First-principles data

With DFT-LDA, we obtain for Hf2ZrPbSe8 (P3m1, no. 156) (remark: doubtful: it includes the strain energy of another functional's geometry) a ΔEf of -1.0 eV/atom. With DFT (PBEsol), we obtain for FeIr7 (Fm-3m, no. 225) (at 20 GPa) (remark: not the ground state; without LO-TO splitting) a highest optical phonon frequency at Γ of 247 cm-1.